Calculated properties

compound	space group	method	modulus of elasticity in shear [GPa]	E [GPa]	Poisson's ratio	density ρ [g/cc]	bulk modulus −V(∂P/∂V) [GPa]	universal anisotropy index (5G_V/G_R + K_V/K_R − 6)
ordered Hf0.2Ti0.8Se2	P-3m1, No. 164	r2SCAN+rVV10	25.1	61.2	0.22	5.66	30.4	2.7